Relaxed structures from a DFT study of an ordered monolayer of the phosphonic acid C18H39O3P (R-PO(OH)2 → RPO3* + H2, R = octadecyl) on bare Au(111)

They can include metastable forms, forms that only their symmetry keeps from distorting, and reference structures, such as a clean host or a free molecule. Many lattices were held, and may come from another functional. Learned potentials proposed many of the starting structures, and made any amorphous part.

A slab (12 Au, 18 C, 37 H, 3 O and 1 P atoms), relaxed in rev-vdW-DF2 with the first 6 atoms held:
71
Lattice="0 5.0219 0 -4.3491 -2.5109 0 0 0 54" pbc="T T F"
Au -1.45 -0.837 1
Au -2.899 1.674 1
Au 0 1.674 1
Au -2.899 -1.674 3.367
Au -1.45 0.837 3.367
Au 0 3.348 3.367
Au -2.907 -0.014 5.762
Au -4.342 2.505 5.762
Au -1.443 2.489 5.756
Au -2.908 1.613 8.103
Au -1.424 4.181 8.067
Au -4.296 -0.894 8.157
O -2.759 1.756 10.229
O -1.477 3.993 10.174
O -0.181 1.766 10.301
P -1.483 2.52 10.677
C -1.593 2.664 12.477
H -0.392 4.463 12.464
H -2.597 3.092 12.647
H -1.59 1.647 12.905
H -3.888 0.531 13.074
C -0.515 3.563 13.093
H -4.079 -1.734 14.514
H -1.881 -0.567 14.506
C -0.885 3.97 14.522
C -4.232 2.41 15.173
H -1.002 3.067 15.154
H -3.243 1.915 15.251
H -3.516 -0.3 16.535
H -1.313 0.878 16.466
C -0.325 0.384 16.555
C -3.689 -1.161 17.211
H -0.486 4.534 17.219
H -2.705 3.365 17.322
H -2.982 1.169 18.543
H -0.79 2.368 18.451
C -4.159 -0.645 18.571
H -4.343 -1.502 19.248
C -3.176 0.32 19.229
H -2.199 -0.184 19.364
H -0.288 3.874 20.437
H -2.482 2.674 20.536
C -3.66 0.86 20.574
C -2.68 1.832 21.227
H -3.854 0.014 21.262
H -1.703 1.328 21.37
H -4.147 -2.141 22.424
H -1.993 -0.826 22.531
C -3.169 2.379 22.567
C -2.192 3.354 23.222
H -3.364 1.537 23.259
H -1.216 2.85 23.369
H -3.663 -0.618 24.413
H -1.514 0.697 24.545
C -2.688 -1.123 24.561
C -1.711 -0.154 25.225
H -2.891 3.055 25.248
H -0.735 4.363 25.363
H -3.178 0.881 26.434
C -2.204 0.371 26.573
H -1.028 2.188 26.59
H -2.409 -0.485 27.245
C -1.226 1.325 27.254
H -0.25 0.818 27.383
H -2.686 2.344 28.48
C -1.715 1.83 28.612
H -0.518 3.655 28.668
H -1.919 0.965 29.269
C -0.724 2.771 29.294
H -4.109 -0.246 29.473
H -1.102 3.127 30.265

A slab (12 Au, 18 C, 37 H, 3 O and 1 P atoms), relaxed in rev-vdW-DF2 with the first 6 atoms held:
71
Lattice="0 5.0219 0 -4.3491 -2.5109 0 0 0 54" pbc="T T F"
Au -1.45 -0.837 1
Au -2.899 1.674 1
Au 0 1.674 1
Au -2.899 -1.674 3.367
Au -1.45 0.837 3.367
Au 0 3.348 3.367
Au -2.908 0.015 5.75
Au -4.342 -2.505 5.754
Au -1.461 2.508 5.755
Au -1.439 -0.829 8.057
Au -2.922 1.738 8.142
Au -0.054 1.682 8.094
O -1.632 -0.758 10.162
O -4.21 -0.744 10.22
O -2.907 1.482 10.283
P -2.908 -0.022 10.662
H -0.67 -0.034 12.399
C -2.826 -0.176 12.458
H -2.957 -1.257 12.638
H -3.698 0.343 12.893
C -1.497 0.306 13.049
H -1.457 1.411 13.036
H -3.49 2.359 14.415
H -1.373 3.684 14.436
C -1.299 -0.233 14.466
C -4.311 -2.358 15.093
H -2.128 0.103 15.12
H -4.238 -1.255 15.176
H -4.156 0.926 16.367
H -1.929 2.135 16.407
C -4.089 2.029 16.464
H -0.565 -0.193 17.143
C -2.752 2.399 17.1
H -2.695 -1.523 17.224
H -2.571 0.621 18.314
C -2.515 1.719 18.446
H -0.355 1.84 18.386
H -3.338 1.976 19.141
C -1.178 2.086 19.085
H -1.129 3.183 19.228
H -0.98 0.291 20.278
H -3.124 -0.995 20.358
C -0.933 1.389 20.422
C -3.945 -0.753 21.06
H -1.756 1.633 21.121
H -3.897 0.344 21.206
H -3.742 2.471 22.248
H -1.537 3.69 22.343
C -3.697 -1.453 22.395
C -2.362 -1.087 23.039
H -0.173 1.298 23.094
H -2.313 0.01 23.186
H -2.173 2.136 24.226
H -4.315 0.84 24.344
C -2.127 3.233 24.376
C -0.798 3.599 25.031
H -2.957 -1.548 25.068
H -0.75 -0.325 25.173
H -0.624 1.808 26.234
H -2.764 0.504 26.379
C -0.579 2.907 26.375
C -3.607 0.764 27.048
H -1.417 3.157 27.053
H -3.557 1.864 27.177
H -3.449 -1.01 28.271
C -3.41 0.088 28.405
H -1.233 0.215 28.452
H -4.26 0.343 29.063
C -2.098 0.476 29.083
H -2.055 1.563 29.267
H -1.974 -0.034 30.052

A slab (12 Au, 18 C, 37 H, 3 O and 1 P atoms), relaxed in rev-vdW-DF2 with the first 6 atoms held:
71
Lattice="0 5.0219 0 -4.3491 -2.5109 0 0 0 54" pbc="T T F"
Au -1.45 -0.837 1
Au -2.899 1.674 1
Au 0 1.674 1
Au -2.899 -1.674 3.367
Au -1.45 0.837 3.367
Au 0 3.348 3.367
Au -2.916 0.011 5.757
Au 0 0.002 5.758
Au -1.465 2.503 5.752
Au -1.483 -0.81 8.049
Au -2.962 1.646 8.147
Au -0.001 1.643 8.096
O -0.164 1.809 10.216
O -1.445 4.047 10.155
O -2.743 1.822 10.291
P -1.439 2.575 10.662
H -2.523 -0.487 12.422
C -1.325 2.733 12.458
H -0.316 3.151 12.62
H -1.339 1.719 12.895
H -3.367 -1.892 13.079
C -2.39 -1.374 13.069
H -1.002 -0.442 14.431
C -1.993 -0.936 14.479
H -3.157 0.887 14.467
C -2.99 0.017 15.133
H -1.851 3.196 15.124
H -3.975 -0.48 15.229
H -1.547 1.019 16.393
C -2.53 0.519 16.501
H -3.71 2.332 16.478
H -2.352 -0.346 17.171
C -3.516 1.481 17.16
H -0.144 3.486 17.29
H -2.059 2.523 18.371
H -4.224 -1.202 18.48
C -3.033 2.013 18.507
C -4.017 -2.046 19.167
H -2.833 1.164 19.19
H -0.641 -0.045 19.314
H -2.551 -0.99 20.357
C -3.523 -1.5 20.506
H -0.363 2.82 20.483
C -0.154 1.976 21.169
H -3.315 2.678 21.193
H -1.126 1.465 21.319
H -3.032 0.517 22.358
C -4.004 0.006 22.508
H -0.84 4.329 22.503
H -3.794 -0.841 23.19
C -0.633 3.478 23.18
H -1.605 2.968 23.326
H -3.507 2.004 24.377
H -1.307 0.8 24.544
C -0.13 4.004 24.524
C -1.104 -0.062 25.21
H -4.27 0.638 25.196
H -2.079 -0.57 25.349
H -3.973 -1.558 26.418
C -0.597 0.442 26.56
H -1.768 2.264 26.621
H -0.387 4.598 27.217
C -1.566 1.388 27.267
H -2.542 0.88 27.398
H -0.09 2.384 28.492
C -1.058 1.865 28.628
H -2.254 3.687 28.748
H -0.841 0.985 29.262
C -2.039 2.787 29.348
H -3 2.277 29.53
H -1.645 3.119 30.322

A slab (28 Au, 36 C, 74 H, 6 O and 2 P atoms), relaxed in rev-vdW-DF2 with the first 14 atoms held:
146
Lattice="-2.8994 10.0437 0 -4.3491 -2.5109 0 0 0 54" pbc="T T F"
Au -4.349 -0.837 1
Au -1.45 -0.837 1
Au -2.899 1.674 1
Au -4.349 4.185 1
Au -1.45 4.185 1
Au -5.799 6.696 1
Au -2.899 6.696 1
Au -2.899 -1.674 3.367
Au -4.349 0.837 3.367
Au -1.45 0.837 3.367
Au -5.799 3.348 3.367
Au -2.899 3.348 3.367
Au -4.349 5.859 3.367
Au -2.899 8.37 3.367
Au -5.791 4.999 5.731
Au -4.345 7.538 5.727
Au -2.909 -0.017 5.766
Au -0.018 0.001 5.761
Au -4.36 2.485 5.786
Au -1.449 2.509 5.8
Au -2.901 4.984 5.757
Au -2.907 6.688 8.027
Au -4.362 -0.957 8.147
Au -2.927 1.65 8.09
Au -4.411 4.142 8.114
Au -5.786 6.655 8.112
Au -4.323 9.12 8.135
Au -1.445 4.094 8.199
O -3.037 6.599 10.14
O -2.893 1.422 10.188
O -4.302 4.369 10.246
O -4.13 -0.843 10.281
O -1.558 -0.799 10.288
O -1.714 4.377 10.331
P -2.857 -0.048 10.697
P -3.018 5.136 10.683
H -1.752 1.931 12.319
H -6.353 4.668 12.256
C -2.913 0.112 12.5
C -3.156 5.357 12.477
H -4.205 5.667 12.617
H -3.945 0.455 12.691
H -2.809 -0.892 12.947
H -3.04 4.375 12.965
C -2.21 6.43 13.041
C -1.904 1.126 13.06
H -0.921 0.64 13.198
H -5.585 3.464 13.302
H -6.088 6.475 13.967
H -3.805 7.553 13.953
H -1.256 3.554 14.124
H -3.403 2.18 14.192
C -2.821 7.14 14.252
C -2.401 1.741 14.372
C -6.306 5.767 14.792
C -1.482 2.828 14.928
H -2.554 0.953 15.136
H -5.325 5.37 15.12
H -3.028 6.413 15.061
H -4.858 -0.124 15.217
H -3.583 9.449 15.603
H -2.973 -1.664 15.69
H -5.307 2.89 15.822
H -3.065 4.004 15.813
C -2.613 9.038 15.945
C -2.086 3.58 16.115
C -6.102 7.66 16.502
C -5.543 2.19 16.647
H -5.124 7.255 16.827
H -2.857 8.33 16.761
H -2.31 2.867 16.933
H -4.572 1.768 16.97
H -0.48 1.286 17.341
H -2.749 0.202 17.433
H -5.056 4.799 17.512
H -2.797 5.895 17.479
C -3.858 -1.642 17.668
C -1.823 5.478 17.803
C -2.992 -0.519 18.239
C -5.291 4.097 18.335
H -4.097 -2.364 18.472
H -2.019 -0.936 18.568
H -2.06 4.78 18.631
H -4.318 3.681 18.662
H -4.614 0.647 19.074
H -2.523 2.059 19.154
H -4.813 6.703 19.22
H -2.553 7.795 19.165
C -3.644 0.226 19.403
C -5.929 4.868 19.492
C -2.772 1.347 19.967
C -5.052 5.995 20.037
H -3.888 -0.492 20.21
H -1.803 0.927 20.301
H -6.169 4.163 20.313
H -4.081 5.578 20.366
H -4.392 2.526 20.786
H -2.306 3.941 20.859
H -6.67 7.171 20.867
H -4.586 8.596 20.944
C -3.424 2.107 21.122
C -5.696 6.755 21.196
C -2.551 3.233 21.675
C -4.826 7.88 21.754
H -3.669 1.399 21.936
H -1.581 2.816 22.01
H -5.939 6.043 22.011
H -3.855 7.464 22.083
H -4.171 4.413 22.495
H -3.554 -1.003 22.587
H -2.083 5.83 22.576
H -1.479 0.432 22.684
C -3.202 3.994 22.83
C -2.58 -1.416 22.917
C -2.33 5.118 23.389
C -1.718 -0.291 23.488
H -3.449 3.284 23.643
H -1.36 4.7 23.723
H -5.721 7.907 23.724
H -3.644 9.338 23.816
H -3.95 6.297 24.207
H -3.35 0.86 24.323
H -6.217 5.204 24.318
H -1.268 2.292 24.42
C -2.985 5.873 24.546
C -2.376 0.448 24.654
C -2.118 6.992 25.121
C -1.517 1.574 25.227
H -3.239 5.158 25.352
H -2.616 -0.275 25.459
H -5.498 4.062 25.457
H -0.55 1.159 25.57
H -3.749 8.144 25.947
H -3.149 2.74 26.035
H -6.01 7.083 26.07
H -5.4 1.665 26.154
C -2.779 7.733 26.283
C -2.183 2.326 26.381
C -1.312 3.449 26.941
C -6.261 6.345 26.85
H -3.019 7.008 27.083
H -2.431 1.61 27.186
H -5.31 5.951 27.244
H -4.716 0.541 27.345
H -1.82 3.999 27.75
H -6.77 6.881 27.668

A slab (28 Au, 36 C, 74 H, 6 O and 2 P atoms), relaxed in rev-vdW-DF2 with the first 14 atoms held:
146
Lattice="-7.2484 2.5109 0 -5.7987 -5.0219 0 0 0 54" pbc="T T F"
Au -8.698 -3.348 1
Au -5.799 -3.348 1
Au -10.148 -0.837 1
Au -7.248 -0.837 1
Au -4.349 -0.837 1
Au -1.45 -0.837 1
Au -5.799 1.674 1
Au -7.248 -4.185 3.367
Au -11.598 -1.674 3.367
Au -8.698 -1.674 3.367
Au -5.799 -1.674 3.367
Au -2.899 -1.674 3.367
Au -7.248 0.837 3.367
Au -4.349 0.837 3.367
Au -10.149 -2.526 5.722
Au -5.793 -0.047 5.74
Au -0.038 -0.023 5.746
Au -4.349 -2.551 5.778
Au -7.247 -2.53 5.763
Au -2.903 -0.058 5.773
Au -8.696 -0.036 5.802
Au -5.784 1.648 7.978
Au -8.724 -3.405 8.134
Au -5.863 -3.434 8.115
Au -10.123 -0.912 8.148
Au -4.385 -0.848 8.135
Au -7.276 -0.956 8.154
Au -1.536 -0.863 8.186
O -5.873 1.504 10.051
O -5.715 -3.219 10.236
O -4.264 -1.077 10.273
O -10.386 -0.88 10.285
O -1.19 -0.896 10.323
O -7.254 -0.668 10.285
P -4.386 -2.566 10.708
P -7.141 0.835 10.664
H -10.784 -2.918 12.229
H -4.716 0.378 12.239
C -6.802 0.945 12.448
C -4.454 -2.587 12.525
C -5.308 1.173 12.724
H -4.787 -3.6 12.813
H -5.255 -1.884 12.816
H -2.788 -1.24 12.819
H -9.6 -0.437 12.796
H -7.416 1.772 12.844
H -7.165 0.012 12.908
C -3.111 -2.238 13.169
H -2.874 0.825 13.94
H -9.069 -2.48 13.983
C -4.981 1.241 14.214
C -9.306 -3.452 14.459
H -11.415 -3.017 14.706
C -3.13 -2.271 14.703
H -5.235 0.28 14.704
H -8.266 -0.152 14.834
H -1.436 -0.951 14.895
H -3.877 -1.55 15.091
H -10.704 -0.759 15.052
C -8.993 0.563 15.266
H -6.814 -3.754 15.67
H -7.257 -2.045 15.766
C -8.937 -3.403 15.939
C -7.475 -3.04 16.202
H -3.359 0.637 16.404
H -9.591 -2.674 16.457
H -6.711 0.194 16.681
C -8.839 0.539 16.786
H -7.158 1.896 16.784
H -9.103 -0.463 17.177
C -7.404 0.893 17.187
H -2.301 -1.263 17.255
H -4.998 -3.362 17.472
H -5.458 -1.66 17.591
C -7.13 -3.035 17.69
C -5.679 -2.666 18
H -7.348 -4.034 18.116
H -7.805 -2.332 18.218
H -4.984 0.554 18.456
H -11.242 -2.769 18.585
C -7.111 0.878 18.686
C -5.658 1.247 18.996
H -7.334 -0.126 19.099
H -7.792 1.578 19.209
H -10.489 -0.49 19.316
H -3.71 -1.304 19.448
C -5.374 -2.688 19.498
C -3.933 -2.316 19.842
H -5.597 -3.696 19.9
H -6.066 -1.998 20.021
H -3.184 0.918 20.229
H -9.453 -2.408 20.372
C -5.314 1.227 20.485
C -9.659 -3.418 20.777
H -5.521 0.22 20.897
H -5.988 1.918 21.029
H -8.756 -0.149 21.153
C -3.641 -2.351 21.342
H -1.981 -0.965 21.294
H -11.11 -0.853 21.734
C -9.448 0.533 21.685
H -4.335 -1.667 21.869
H -7.181 -3.747 22.03
H -7.659 -2.053 22.181
C -9.315 -3.448 22.267
C -7.866 -3.068 22.576
H -3.721 0.562 22.668
H -9.996 -2.766 22.813
H -7.009 0.192 22.973
H -7.486 1.885 23.122
C -9.142 0.494 23.182
C -7.698 0.871 23.512
H -9.356 -0.52 23.573
H -2.584 -1.337 23.717
H -5.406 -3.404 23.859
H -5.886 -1.711 24.011
C -7.54 -3.108 24.07
C -6.097 -2.727 24.399
H -7.749 -4.123 24.46
H -8.23 -2.431 24.612
H -5.251 0.529 24.794
H -11.527 -2.801 24.955
C -7.384 0.828 25.007
C -5.941 1.204 25.338
H -7.597 -0.187 25.395
H -8.074 1.506 25.546
H -3.649 -3.081 25.692
H -4.121 -1.386 25.83
C -5.783 -2.772 25.896
C -4.337 -2.397 26.227
H -5.995 -3.788 26.284
H -6.472 -2.094 26.436
H -3.471 0.851 26.63
H -9.75 -2.471 26.812
C -5.624 1.149 26.833
C -9.974 -3.498 27.147
H -5.837 0.132 27.211
H -6.312 1.823 27.377
H -9.117 -0.248 27.538
C -4.02 -2.431 27.723
H -2.328 -1.05 27.692
C -2.568 -2.069 28.038
H -4.245 -3.44 28.118
H -9.76 -3.553 28.227
H -4.7 -1.739 28.255
H -9.613 0.399 29.12

A slab (28 Au, 36 C, 74 H, 6 O and 2 P atoms), relaxed in rev-vdW-DF2 with the first 14 atoms held:
146
Lattice="-2.8994 10.0437 0 -4.3491 -2.5109 0 0 0 54" pbc="T T F"
Au -4.349 -0.837 1
Au -1.45 -0.837 1
Au -2.899 1.674 1
Au -4.349 4.185 1
Au -1.45 4.185 1
Au -5.799 6.696 1
Au -2.899 6.696 1
Au -2.899 -1.674 3.367
Au -4.349 0.837 3.367
Au -1.45 0.837 3.367
Au -5.799 3.348 3.367
Au -2.899 3.348 3.367
Au -4.349 5.859 3.367
Au -2.899 8.37 3.367
Au -4.357 2.496 5.729
Au -5.828 5.031 5.737
Au -2.901 5.023 5.738
Au -2.906 -0.022 5.788
Au -0.026 0.008 5.8
Au -1.459 2.499 5.77
Au -4.369 7.534 5.768
Au -2.925 1.723 8.079
Au -4.388 4.171 8.101
Au -1.518 4.218 8.093
Au -5.854 6.617 8.098
Au -2.917 6.653 8.102
Au -4.385 -0.909 8.164
Au -1.53 -0.823 8.171
O -3.155 1.628 10.185
O -1.378 4.171 10.233
O -5.606 6.687 10.205
O -4.464 -0.603 10.287
O -3.033 6.674 10.251
O -4.307 8.927 10.303
P -4.442 0.897 10.675
P -4.322 7.427 10.694
H -3.493 3 12.295
C -4.357 1.024 12.477
C -4.439 7.266 12.491
H -4.53 6.175 12.634
H -5.205 3.005 12.738
H -3.458 0.452 12.77
H -5.413 7.708 12.761
H -2.346 7.767 12.799
C -4.245 2.489 12.924
H -0.891 3.029 12.905
H -0.474 -0.052 13.042
C -3.301 7.833 13.349
C -3.522 9.262 13.862
H -2.882 4.534 14.111
H -1.678 -0.673 14.184
H -3.194 7.171 14.228
C -3.835 2.616 14.391
H -2.902 2.039 14.554
H -4.545 4.639 14.711
C -3.601 4.066 14.814
H -5.904 6.91 14.768
H -4.051 -0.823 14.892
H -4.6 2.152 15.045
C -6.962 7.055 15.058
C -4.226 -1.595 15.666
H -2.807 8.811 15.846
H -2.071 6.092 15.929
H -0.924 1.052 16.003
C -3.074 4.203 16.241
H -2.145 3.607 16.344
H -3.721 6.246 16.549
H -5.129 8.552 16.491
C -2.792 5.648 16.644
C -3.274 -1.366 16.843
H -3.265 0.799 16.763
H -3.801 3.757 16.948
C -3.414 0 17.515
H -6.332 7.883 17.599
H -5.62 5.189 17.719
H -4.45 0.123 17.888
C -2.24 5.794 18.06
H -5.653 2.696 18.15
H -1.395 0.079 18.29
H -2.908 7.83 18.374
C -6.317 4.735 18.451
H -2.416 2.366 18.605
C -2.429 0.201 18.669
H -2.95 5.345 18.782
H -2.573 -0.601 19.419
C -2.556 1.563 19.355
H -4.786 6.799 19.528
H -3.589 1.684 19.738
H -4.8 4.305 19.932
C -5.743 4.884 19.858
H -0.532 1.633 20.118
H -6.422 6.914 20.19
C -5.478 6.335 20.258
H -1.534 3.926 20.422
C -1.563 1.762 20.501
H -2.088 6.935 20.589
C -1.684 3.129 21.176
H -1.707 0.965 21.257
H -3.95 8.395 21.361
H -2.719 3.261 21.551
H -3.953 5.899 21.729
C -4.9 6.472 21.665
H -2.688 -1.549 22.022
H -4.015 0.686 21.961
C -4.642 7.919 22.084
H -5.02 2.984 22.228
C -5.05 0.822 22.331
H -5.591 5.998 22.391
C -5.175 2.196 22.991
H -0.857 2.544 23.092
H -0.218 -0.08 23.213
H -1.862 4.843 23.357
C -4.067 8.039 23.495
H -3.122 7.462 23.553
H -3.163 2.275 23.793
H -1.856 0.011 23.874
C -3.809 9.48 23.931
H -4.167 4.575 24.019
C -4.202 2.416 24.151
H -4.76 7.557 24.212
C -4.335 3.798 24.791
H -4.366 1.636 24.92
H -3.741 -1.032 25.069
H -5.378 3.94 25.137
C -3.235 9.594 25.343
H -6.634 6.515 25.401
H -2.336 3.904 25.615
H -1.04 1.564 25.703
C -4.441 -1.517 25.779
H -3.365 6.192 25.809
C -3.38 4.038 25.961
H -3.924 9.104 26.06
C -3.532 5.425 26.588
H -3.542 3.263 26.736
H -2.955 0.569 26.941
H -4.579 5.556 26.923
C -3.889 -1.387 27.199
H -5.836 8.098 27.273
H -5.88 3.048 27.45
C -3.669 0.067 27.617
H -4.614 0.636 27.58
C -2.583 5.666 27.761
H -0.238 0.634 27.904
H -2.706 6.678 28.181
H -3.272 0.143 28.641
H -2.765 4.942 28.572

A slab (16 Au, 18 C, 37 H, 3 O and 1 P atoms), relaxed in rev-vdW-DF2 with the first 8 atoms held:
75
Lattice="-2.8994 5.0219 0 -4.3491 -2.5109 0 0 0 54" pbc="T T F"
Au -4.349 -0.837 1
Au -1.45 -0.837 1
Au -5.799 1.674 1
Au -2.899 1.674 1
Au -2.899 -1.674 3.367
Au -4.349 0.837 3.367
Au -1.45 0.837 3.367
Au -2.899 3.348 3.367
Au -7.219 2.516 5.739
Au -5.788 0.009 5.761
Au -2.859 0.031 5.775
Au -4.327 2.514 5.765
Au -4.298 -0.824 8.109
Au -1.409 -0.786 8.096
Au -5.681 1.718 8.074
Au -2.814 1.653 8.188
O -5.887 1.62 10.178
O -4.121 4.173 10.226
O -2.83 1.919 10.364
P -2.833 3.433 10.697
H -3.361 -1.868 12.054
H -0.718 0.688 12.503
C -2.756 3.718 12.487
C -4.101 -2.301 12.75
H -1.86 3.185 12.851
H -3.642 3.263 12.962
H -2.763 -0.088 13.6
C -3.684 -1.957 14.18
H -4.428 0.078 14.156
C -3.478 -0.452 14.365
H -5.638 2.538 14.42
H -4.432 -2.329 14.907
H -2.033 1.786 15.159
H -3.7 1.978 15.709
C -2.982 -0.065 15.757
C -2.756 1.438 15.922
H -2.036 -0.602 15.97
H -3.704 -0.415 16.52
H -5.65 1.166 16.72
C -2.255 1.826 17.312
H -2.968 3.87 17.269
H -1.31 1.285 17.523
C -2.025 3.327 17.481
H -2.977 1.476 18.075
H -4.921 3.051 18.282
H -3.687 -1.779 18.833
C -5.874 1.2 18.873
C -5.643 2.701 19.044
H -4.931 0.657 19.084
H -2.249 3.359 19.634
H -1.288 -0.085 19.845
H -2.955 0.105 20.397
C -5.141 3.084 20.435
C -2.011 -0.437 20.606
H -4.198 2.541 20.644
H -5.864 2.732 21.197
H -4.909 -0.71 21.422
C -1.51 -0.058 21.999
H -2.229 1.983 21.969
C -1.284 1.443 22.179
H -3.465 4.423 22.206
H -2.232 -0.415 22.758
H -4.193 1.172 23.015
H -5.867 1.344 23.547
C -5.138 -0.693 23.576
H -4.191 -1.229 23.782
C -4.923 0.808 23.764
H -1.511 1.452 24.332
H -3.524 3.083 24.598
C -4.442 1.185 25.166
H -5.187 3.236 25.203
C -4.238 2.691 25.341
H -3.496 0.652 25.38
H -5.173 0.819 25.911
H -3.853 2.938 26.342

A slab (16 Au, 18 C, 37 H, 3 O and 1 P atoms), relaxed in rev-vdW-DF2 with the first 8 atoms held:
75
Lattice="5.7987 0 0 2.8994 5.0219 0 0 0 54" pbc="T T F"
Au 2.899 1.674 1
Au 5.799 1.674 1
Au 4.349 4.185 1
Au 7.248 4.185 1
Au 1.45 0.837 3.367
Au 4.349 0.837 3.367
Au 2.899 3.348 3.367
Au 5.799 3.348 3.367
Au 0.004 0.003 5.745
Au 4.331 2.495 5.733
Au 1.455 2.511 5.788
Au 5.815 4.999 5.754
Au 2.863 1.627 8.124
Au 5.8 1.656 8.078
Au 4.346 4.144 8.103
Au 7.266 4.128 8.176
O 5.405 1.906 10.166
O 2.904 1.263 10.262
O 7.61 4.44 10.321
P 4.35 0.882 10.703
H 4.424 3.227 12.12
C 4.448 1.087 12.497
H 5.494 0.851 12.756
C 4.09 2.528 12.907
H 3.804 0.335 12.983
H 2.991 2.633 12.959
H 1.675 0.027 13.791
H 5.845 2.855 14.115
C 4.745 2.938 14.226
C 4.39 4.366 14.644
H 3.303 4.431 14.851
H 4.467 2.233 15.033
H 2.07 1.948 15.435
H 6.26 4.808 15.636
C 5.175 4.857 15.86
C 1.913 1.257 16.287
H 0.829 1.308 16.517
H 5.013 4.165 16.709
H 2.51 3.866 17.073
H 3.794 1.699 17.265
C 2.711 1.751 17.494
C 2.352 3.174 17.923
H 7.068 3.225 18.155
H 2.552 1.06 18.346
H 5.843 0.758 18.717
H 4.235 3.616 18.899
C 3.152 3.664 19.131
C 5.69 0.062 19.566
H 4.608 0.11 19.8
H 2.997 2.969 19.98
H 6.283 2.668 20.362
H 1.775 0.504 20.538
C 0.693 0.551 20.773
C 6.131 1.971 21.21
H 5.049 2.018 21.445
H 3.439 4.877 21.621
H 6.717 4.576 22.015
H 2.217 2.415 22.18
C 6.933 2.458 22.417
C 6.569 3.876 22.86
H 5.487 3.918 23.097
H 6.784 1.759 23.262
H 4.24 1.456 23.681
H 2.654 4.325 23.824
C 7.373 4.36 24.067
C 4.103 0.749 24.523
H 3.023 0.783 24.771
H 7.231 3.654 24.909
H 4.684 3.373 25.349
H 5.99 1.195 25.48
C 4.912 1.235 25.727
C 4.534 2.649 26.167
H 3.472 2.701 26.46
H 4.768 0.531 26.568
H 5.136 2.985 27.026

A slab (16 Au, 18 C, 37 H, 3 O and 1 P atoms), relaxed in rev-vdW-DF2 with the first 8 atoms held:
75
Lattice="-2.8994 5.0219 0 -4.3491 -2.5109 0 0 0 54" pbc="T T F"
Au -4.349 -0.837 1
Au -1.45 -0.837 1
Au -5.799 1.674 1
Au -2.899 1.674 1
Au -2.899 -1.674 3.367
Au -4.349 0.837 3.367
Au -1.45 0.837 3.367
Au -2.899 3.348 3.367
Au -5.776 0.015 5.747
Au -4.343 -2.499 5.774
Au -2.881 0.011 5.761
Au -4.315 2.55 5.761
Au -4.293 -0.818 8.07
Au -5.706 1.726 8.124
Au -2.815 1.764 8.089
Au -4.238 4.206 8.198
O -4.196 -0.706 10.186
O -2.949 1.556 10.215
O -1.634 -0.684 10.37
P -2.945 0.074 10.7
H -5.342 0.389 12.062
C -3.23 0.167 12.488
H -4.536 1.901 12.484
C -4.596 0.829 12.749
H -3.211 -0.872 12.864
H -2.395 0.715 12.956
H -2.832 3.261 13.61
H -6.514 2.298 14.128
C -5.097 0.659 14.183
H -5.097 -0.419 14.443
C -2.163 3.726 14.362
H -4.406 1.144 14.899
H -4.818 3.568 15.176
H -1.271 0.109 15.684
C -2.735 3.511 15.762
C -4.157 4.049 15.923
H -2.724 2.429 15.999
H -6.423 1.477 16.511
H -3.918 -1.125 16.738
H -3.267 0.434 17.248
C -4.734 3.835 17.322
C -3.255 -0.648 17.485
H -4.723 2.752 17.56
H -4.071 4.311 18.071
H -1.566 1.711 18.303
H -5.261 0.759 18.812
C -3.83 -0.864 18.885
C -5.25 -0.324 19.049
H -3.819 -1.947 19.121
H -3.166 -0.388 19.633
H -3.559 2.044 19.868
C -1.474 1.974 20.45
H -2.902 3.601 20.382
C -2.893 2.517 20.616
H -1.466 0.891 20.687
H -5.157 -0.062 21.196
H -5.553 2.374 21.441
H -1.992 -1.093 21.954
C -3.466 2.3 22.016
H -3.459 1.217 22.249
C -4.884 2.845 22.187
H -2.798 2.771 22.763
H -0.295 0.191 23.026
H -3.977 -0.764 23.525
C -5.453 2.628 23.59
C -3.97 -1.845 23.766
H -5.448 1.544 23.82
H -4.781 3.096 24.335
H -2.29 0.57 24.611
C -4.532 -2.052 25.172
H -1.61 2.11 25.176
C -1.596 1.02 25.339
H -3.079 4.4 25.408
H -3.854 -1.578 25.907
H -1.994 0.828 26.348
